Within r2SCAN+U, Rb2NpZrO6 [Fm-3m, no. 225] is found to have a mean Bader basin volume (Rb) of 20.8 Å³, a mean Bader basin volume (Np) of 13.8 Å³, a mean Bader basin volume (Zr) of 10.4 Å³ and a mean Bader basin volume (O) of 13.9 Å³.